Computed values

With PET-OMat-S (machine-learned potential), we obtain for tetragonal Mo2Fe3Al (space group No. 123) a lowest ω_opt(Γ) (< 0 if imaginary) of 113.3 1/cm.